Calculated properties

compound; method; remark; result
HfO2 (100) (P42/nmc) covered by Ta2Te3 (20-1) (C2/m); r2SCAN+rVV10; this method failed a lab check: work of separation; work of separation 0.42 J/m²
WO3 (001) (P4/nmm) covered by HfC (100) (Fm-3m); r2SCAN+rVV10; -; "shortest distance across 2.13 Å; interface dipole -2.30 eV"
GaN with an amorphous Ti0.7Sc0.3O1.13N0.48 overlayer; r2SCAN with hybrid band edges; "a learned potential made the glass; this method failed a lab check: barrier for electrons"; electron barrier 0.097 eV
MoIr–ZnO (0001) interface; r²SCAN; -; interface energy 2.11 J/m²
junction between PbHf0.5Sn0.5O3 and Sr0.5Pb0.5ZrO3, coherently strained to (001)-oriented PbHf0.5Sn0.5O3; a dielectric-dependent hybrid + SOC; this method failed a lab check: barrier for electrons; electron barrier from the first layer into the second 0.915 eV
In2AsP with an amorphous MgO overlayer; r2SCAN with hybrid band edges; "a learned potential made the glass; this method failed its lab check"; "electron barrier 2.542 eV; hole barrier 2.375 eV"
Au (111) on top of cubic perovskite-type SrMoO3 (110); r2SCAN+rVV10; -; "work of separation 1.36 J/m²; work of adhesion (at most twice the metal's surface energy) 1.36 J/m²; contact angle 84 degrees; spacing 2.18 Å"
KHoS2 (0001) (R-3m) covered by Gd3GaO6 (110) (Cmc21); r2SCAN+rVV10; -; "work of separation 0.75 J/m²; shortest distance across 2.49 Å; interface dipole 1.56 eV"